Simulation summary

Crystal; Space group; System; Functional; Remark; Result
hydroxylated monoclinic HfO2(-111), with 2.3 terminal OH and 2.3 bridging OH per nm²; -; "band of the bend of OH bonded to two Hf (mixed with the Hf-O stretch of OH bonded to two Hf; the 4th highest in wavenumber of 5 such; one mode per cell) at the reacting site after the step O-H* + HfCl4 → O-HfCl3* + HCl, 1.3 nm² cell"; rev-vdW-DF2; "not checked against measurements; the product may have lower forms; less sure, as it couples to atoms that were held"; infrared intensity (per cell, field normal to the surface) 0.2 km/mol
Os; #194; isolated 4.1 nm thick (0001) slab, 19 monolayers, 300 K, transport along [11-20]; PBEsol on rescaled r²SCAN geometries; "not checked against measurements; a lower magnetic state may have been missed"; "ballistic conductance per width 64.9 G₀/nm; ballistic conductance per cross-sectional area 1.23 ×10¹⁵ S/m²; ratio to the bulk's ballistic conductance per area 1.04; ratio to the bulk's conductivity (at the same constant relaxation time) 0.979"
TiC; #225; B(i) diffusion, at the highest-energy saddle point for 3D diffusion, B coordinated by 2 C; DFT-r2SCAN; -; "Bader charge of B 1.24 e; Bader volume of B 3.7 Å³"
InGaZnO4 with an amorphous structure; -; O atom (bonded to 1 In, 1 Ga and 1 Zn at 1.82 to 2.11 Å), pristine structure from quench run 1; DFT-r2SCAN; "such values missed their lab check; a learned potential made the glass"; "quadrupole coupling C_Q of ¹⁷O 4.14 MHz; field-gradient asymmetry η 0.67"
clean W(100); -; one impact of a neutral 8 eV He atom, normal incidence, impact parameters 0.93 Å to top-layer W and 1.44 Å to W at depth 1.5 Å, slab at 0 K, depth measured from the topmost host atom, positive inward; r²SCAN molecular dynamics; one trajectory, not a mean; gain in potential energy (at 90.5 fs) 0.26 eV
isolated neutral Y–Pb diatomic system; -; best candidate found for the electronic ground state; scalar-relativistic r²SCAN; -; "highest occupied orbital energy (0.8 Å apart) -3.95 eV; highest occupied orbital energy (0.9 Å apart) -3.84 eV; highest occupied orbital energy (1 Å apart) -3.94 eV; highest occupied orbital energy (1.1 Å apart) -3.99 eV; highest occupied orbital energy (1.2 Å apart) -3.90 eV; highest occupied orbital energy (1.3 Å apart) -3.66 eV"
ZnF2(110) slab with one more ZnF2 unit; -; reaction Zn* + F* + Hhfac(g) → Zn(hfac)* + HF(g) at the added Zn atom (originally bonded to 5 F), A = 1.65 nm² per surface cell; ωB97M-V//r²SCAN+rVV10; not checked against measurements; reaction energy of the ligand's uptake -0.93 eV
SF6 adsorbed on AlN(0001), with NH2 on three in four of the top Al atoms and NH3 on the rest; -; coverage 1.00 per nm², intact; ωB97M-V//r²SCAN+rVV10; "not checked against measurements; the slab has an unscreened polarization field"; adsorption energy (negative if bound) -0.25 eV